rev-vdW-DF2 run on (2×2)-O/Ir(111), 0.25 ML in fcc hollow sites, band of the bend of CH bonded to two C and Pt (mixed with the rock of CH3 bonded to Pt; the 6th highest in wavenumber of 6 such; 3 modes per cell) at the reacting site after the step Pt(MeCp)Me3 → C9H15Pt* + H* (Pt(MeCp)Me3 dissociates at a C-H bond of the ring's methyl), 1.0 nm² per periodic cell (remark: such values missed their lab check in r2SCAN+rVV10; the product may have lower forms) finished: ω_harm (intensity-weighted mean) = 813 cm^-1
rev-vdW-DF2 run on amorphous InGaZnO₄ slab bearing 6.9 OH per square nanometer of surface, band of the antisymmetric W-F stretch of F bonded to W (one mode per cell) at the reacting site before the step O-H* + O-WF5* → (O)2WF4* + HF (earlier: WF6 binds at O-H and loses F as HF), 1.2 nm² per periodic cell (remark: such values missed their lab check in r2SCAN+rVV10; one small patch, and a learned potential made the glass) finished: vibrational frequency in the harmonic approximation = 577 cm^-1